First-principles data

Within HSE06, a neutral Al vacancy in In3Al2As5 (C2/m) (30-atom cell, from the pure elements) (remark: doubtful: it includes the strain energy of another functional's geometry) is found to have a formation energy of 2.04 eV. A neutral Ni-on-Zr antisite in Zr3PdNiCuAl3 (P-6) (27-atom cell) was studied in r2SCAN, where its mean outward shift of the defect site's first shell of neighbours equals -0.066 Å and its largest shift of a host atom equals 0.182 Å. Within PBEsol, the (010) face of monoclinic In3Ga2As4Sb (Cm) (d_slab = 4.2 Å) is found to have an ionization energy of 5.08 eV. Within PBEsol, the (10-10) face of hexagonal Sr3PtGa3Ge2 (P-62m) (d_slab = 12.4 Å) is found to have a mean distance to the nearest neighbour of 2.813 Å, a distance between the film's outermost nuclei of 11.48 Å and a shortest distance between two atoms of 2.673 Å. A two-dimensional (2D) nanosheet of rhombohedral Zr2TaSe6 (R-3) (2-layer) was studied in vdW-DF2, where its cleavage energy equals 0.28 J/m². Within r2SCAN, V4AuSiC2 (P-6m2) is found to have a formation energy of -0.53 eV per atom. Within PBEsol, cubic Ba2MoWO6 (Fm-3m) (remark: doubtful) is found to have a formation energy of -2.51 eV per atom. A neutral Ir-on-In antisite in MgIr2In (P4/mmm) (32-atom cell) was studied in PBEsol, where its density of states within about 0.4 eV of the Fermi level equals 0.466 states/eV per atom. Within PBEsol, tetragonal NaCd2InS4 (I-42m) (remark: without LO-TO splitting) is found to have a highest zone-center phonon of 311 cm⁻¹. Within r2SCAN, orthorhombic ReFeP (Pnma) (remark: doubtful: it includes the strain energy of another functional's geometry) is found to have a formation energy of -0.26 eV per atom. A neutral Se vacancy (site 1 of 4) in Nb4GeSe8 (P-1) (26-atom cell) was studied in r2SCAN+rVV10, where its mean outward shift of the defect site's first shell of neighbours equals 0.237 Å and its largest shift of a host atom equals 0.389 Å. trigonal ordered Hf0.75Ti0.25Se2 (P-3m1) was studied in LDA, where its density of states within about 0.4 eV of the Fermi level equals 0.219 states/eV per atom.